r²SCAN+rVV10 gives the band of the Si-O stretch of OH bonded to Si (mixed with the motion of the slab's own bonds; 2 modes per cell) at the reacting site before the step O-HfI3* + NH3 → O-HfI2(NH2)* + HI (earlier: HfI4 binds at O-H and loses I as HI) on hydroxylated α-cristobalite SiO2(101) (single silanols, 4.9 OH/nm²) (cell area 1.6 nm²) an average length of the bonds undergoing the stretching vibration of 1.616 angstrom, a bond-parallel Cartesian force constant k_∥ between the two bonded atoms of 28.4 eV/Å² and a relative contribution of the named vibration to the band of 77 %.